Computed values

[r2SCAN+rVV10] CdAs₂ (cadmium diarsenide) in Pna2₁, No. 33: calculated density = 5.37 g/cm³, energy above the lowest-energy combination of other phases = 23 meV atom⁻¹, E_coh = 2.59 eV per atom [measured: CdAs2 (tetragonal, I4122): density 5.88 g/cm³]
[r²SCAN] Cs₃AuGe₄ in Pmmn, No. 59: bulk elastic modulus = 18 GPa
[r²SCAN] ScFe₃Si₂(112̄1) slab in P6/mmm, No. 191: surface formation energy = 2.11 J m-2
[r²SCAN] InAsO₃ in R3m, No. 160: phonon thermal conductivity κph in the direction where it is highest, from the Boltzmann equation with r2SCAN at 300 K = 7.25 W/(m K), r2SCAN gain in phonon thermal conductivity at 300 K with all elements monoisotopic = 0.05 %
[r²SCAN] Si(CN₂)₂ (silicon dicarbodiimide) in Pn3̄m, No. 224: maximum zone-center phonon frequency without the nonanalytic correction = 2459 cm^-1
[HSE] elpasolite Rb₂NaCrF₆: thermal-conductivity-weighted median phonon mean free path at 300 K from HSE06 BTE calculations = 20.0 nm, fraction of the scattering of heat-carrying phonons arising from four-phonon (4ph) processes in an HSE06 Boltzmann transport calculation at 300 K = 27.7 %, ΔκL/κL from natural to isotopically pure composition (HSE06, 300 K) = 0.23 %
[r²SCAN] SmPtGe₂ in Immm, No. 71: bulk elastic modulus = 121 GPa
[HSE] Y₃GaTe₂ in Immm, No. 71: theoretical band-gap energy = 0.00 eV
[r²SCAN] wurtz-stannite AgCd₂GaS₄: r2SCAN phonon thermal conductivity in the a direction at 300 K from Boltzmann transport theory = 1.99 W/(m K), b-axis κl at T = 300 K obtained by solving the BTE with the r²SCAN functional = 1.84 W/(m K), κph ∥ c (300 K, BTE, r2SCAN) = 2.11 W/(m K), phonon MFP at 50% of cumulative κL at 300 K from the Boltzmann transport equation with r2SCAN = 82.9 nm, isotope-pure κph at T = 300 K, averaged over directions (BTE, r2SCAN) = 1.99 W/(m K), r2SCAN BTE 4ph share of heat-carrying phonon scattering at T = 300 K = 24.3 %
[r2SCAN+U] Li₃Cu₂W₄O₁₆ in P1, No. 1: shear modulus = 50 GPa, tensile modulus = 127 GPa
[Boltzmann equation in r2SCAN] Sr₂TmTaO₆ in P2₁/c, No. 14: r2SCAN BTE coherent share of κ_lat at 300 K = 14.47 %, maximum-to-minimum directional phonon thermal conductivity ratio at 300 K from the r²SCAN functional = 1.05, smallest principal value of the lattice thermal conductivity tensor at 300 K calculated with the r²SCAN functional = 3.36 W/(m K), mean fractional phonon linewidth ⟨Γ/ω⟩ at T = 300 K from r²SCAN = 2.9 %, BTE-calculated mean phonon thermal conductivity κph at 300 K using the r²SCAN functional = 3.42 W/(m K)
[r²SCAN] Pd2S3 in Pmmn: optical dielectric constant calculated with r2SCAN = 9.83
[r²SCAN] K2Ti4O9 in C2/m: calculated density = 3.44 g/cm³, energy above the lowest-energy combination of other phases = 0 meV atom⁻¹, E_coh = 6.18 eV per atom
[r2SCAN+rVV10] Ga4SbP3 in Amm2, (111) surface: surface formation energy = 0.95 J m-2
[G0W0@r2SCAN] ordered ZnGe₀.₅Si₀.₅P₂ in I4̄, No. 82: Nv*K* (electrons, G_0W_0) = 1.6, me* (G0W0, lightest direction) = 0.44 m₀, largest principal electron effective mass (G₀W₀) = 0.98 m₀, assured G₀W₀ conduction-band complexity factor = 1.6, assured electron density-of-states effective mass (G0W0) = 0.97 m₀
[vdW-DF3-opt2] AgBiO₂ in P2₁/m, No. 11: heat of formation = -0.89 eV per atom